First-principles data

Cs1 Ni2 Se3 (P-3m1) by r²SCAN with spin–orbit coupling → valence-band spin splitting Δ_v 0.00 meV, k-linear spin-splitting coefficient of the valence band 0.00 eV Å, conduction-band spin splitting 0.00 meV, CB spin-splitting coefficient α 0.00 eV Å